At the ωB97M-V//ωB97X-D3(BJ) level, gaseous AsH(NEtMe)2 (name: bis(ethylmethylamino)arsine) (remark: the ion is at best metastable) shows a As 4p share of the extra electron's orbital in the relaxed anion of 57 %, a N 2p share of the extra electron's orbital in the relaxed anion of 28 %, a H 1s share of the extra electron's orbital in the relaxed anion of 5 %, a share of the extra electron's orbital in the relaxed anion that lies outside the free atoms' occupied shells of 5 % and a root-mean-square radius of the extra electron's orbital in the relaxed anion of 2.2 Å.